With DFT (LDA), we obtain for a neutral vacant B site (8-fold site) in B4Rh3Sc in No. 176 (32-atom cell) a density of states within about 0.4 eV of the Fermi level of 0.286 states/eV per atom.
With hybrid DFT (HSE06), we obtain for a neutral vacant O site in CaO6Ra2Se in No. 225 (40-atom cell) a theoretical widest gap near the Fermi level of 2.434 eV and a theoretical gap between filled and empty levels of 2.434 eV.
With r2SCAN+rVV10, we obtain for substitutional I on the S site in 1T-S2Ta (12.5% I) a density of states within about 0.4 eV of the Fermi level of 0.498 states/eV per atom.
Calculations on CuZrF6 in C2/m with hybrid DFT (HSE06) (remark: doubtful) yield a net moment of 0.1 μB per atom.